DFT results

Crystal	System	Theory	Remark	PKA displacement magnitude Δr(t = 2.57 fs) [Å]	PKA displacement magnitude Δr(t = 4.29 fs) [Å]	PKA displacement magnitude Δr(t = 6.03 fs) [Å]	PKA displacement magnitude Δr(t = 8.78 fs) [Å]	PKA displacement magnitude Δr(t = 12.82 fs) [Å]	PKA displacement magnitude Δr(t = 18.65 fs) [Å]
IGZO (InGaZnO4)	O PKA, layered, Ga/Zn-ordered structure, axes b < a < c, bonded to 3 In and 1 Zn, 182-atom cell at 0 K, kicked about 3° off [001], 60° from pointing at a bonded neighbour, on a line that passes 1.7 Å from the Zn atom 4.1 Å ahead, one trajectory after a recoil of 14.3 eV	r2SCAN molecular dynamics	may be off, as a trajectory didn't conserve energy well	0.33	0.55	0.76	1.07	1.47	1.96